CsTb2Ag3Se5 (Cmcm), point defect V_Ag× by r2SCAN+rVV10 (remark: 4f moments left out) => vacancy-induced change in total magnetic moment 0.00 μ_B